Computed values

We ran PBEsol+SOC on CoPd₂ (Immm, #71) and found that its magnetic moment per atom is 0.88 μ_B/atom.
We ran r2SCAN+D3(BJ)-ATM on the (110) surface of RhO2 (Pa-3) (10.2 Å film) and found that its surface energy per unit area is 2.14 J/m2.
When the (010) face of HfTi₂N₂ (Immm, #71) (d_slab = 6.1 Å) is calculated with DFT (r2SCAN), the surface energy per unit area is 1.94 J/m2.
We ran DFT (r2SCAN) on a neutral fluorine-site vacancy (site 3 of 3) in a sheet of MgSb₂F₈ (periodic cell with 33 atoms) and found that its theoretical widest gap in the density of states around E_F is 2.268 eV and its theoretical gap between the highest occupied and lowest unoccupied levels is 1.418 eV.
We ran HISS on a neutral hydrogen-site vacancy in Fr₂PdH₆ (Fm3̄m, #225) (periodic cell with 36 atoms) and found that its theoretical widest gap in the density of states around E_F is 2.179 eV, its theoretical gap between the highest occupied and lowest unoccupied levels is 2.179 eV and its total spin magnetic moment of the cell is 1 Bohr magnetons.
We ran SCAN+rVV10 on a neutral mercury-site vacancy (site 4 of 4) in MgHg₄Zn₃S₈ (P3m1, #156) (periodic cell with 48 atoms) (remark: doubtful: the moment doesn't fit the electron count, so bands are partly filled on this k-mesh) and found that its total spin magnetic moment of the cell is 0.517 Bohr magnetons and its largest on-site spin moment is 0.145 Bohr magnetons.
We ran MACE-MPA-0 (machine-learned potential) on RhCu₆Ag₂ (Imm2, #44) and found that its enthalpy of formation is 0.09 eV atom⁻¹.
When a neutral interstitial hydrogen atom in Al₃P₂As (P3m1, #156) (periodic cell with 24 atoms) is calculated with DFT (PBEsol), the theoretical widest gap in the density of states around E_F is 0.671 eV and the theoretical gap between the highest occupied and lowest unoccupied levels is 0.000 eV.
We ran N12 on a neutral In vacancy in In3Al3PAs5 (R3) (24-atom cell) (remark: doubtful: the moment doesn't fit the electron count, so bands are partly filled on this k-mesh) and found that its total spin magnetic moment of the cell is 0.900 Bohr magnetons and its largest on-site spin moment is 0.244 Bohr magnetons.
We ran DFT (PBEsol) on Be12Fe (I4/mmm) and found that its length of lattice vector a is 7.109 Å and its lattice parameter c is 4.061 Å. As measured, it has a = 7.253, c = 4.232 Å (ThMn12 type).
We ran DFT (PBEsol) on the (101̄0) face of La₃Pt₂NiSn₃ (P6̄2m, #189) (d_slab = 19.7 Å) and found that its surface energy per unit area is 1.19 J/m2.
We ran r2SCAN+SOC on a cadmium substitutional on gallium (site 2 of 3) in MnGa₆ (Cmcm, #63) (on 1 of 24 sublattice sites) and found that its density of states N(E) averaged over approximately E_F ± 0.4 eV is 0.313 states/eV per atom.